First-principles data

monoclinic CsRbSiO3 [C2/m, no. 12] | r²SCAN | quadrupole coupling size (Rb) 13.1 MHz | highest NQR line (Rb) 6.96 MHz | field gradient Vzz (Si) 5.39 ×10²¹ V/m² | field gradient's asymmetry (Si) 0.85